Simulation summary

crystal  symmetry  case  method  remark  result
GeSb2Se4  R3m  sheet, 1 layer  DFT (LDA)  doubtful  E_vac − E_CBM 4.80 eV
ZrTiP₂Cl₂  Pm  two-dimensional (2D) nanosheet, layer count 3  r2SCAN+rVV10  -  calculated band gap 0.81 eV
rutile MoO2  P42/mnm  (001) surface, 5.4 Å film  PET-OMAD-S (machine-learned potential)  -  surface energy 1.38 J/m2
ZrTaIr₂Si₂  Pmn2₁  (100) slab, 7.8-Å-thick slab  DFT-PBE  -  work function φ 4.53 eV